DFT results

With HSE, we obtain for ordered Mg0.4Cd0.6Se [Cmc21, no. 36] a calculated least direct gap of 2.31 eV.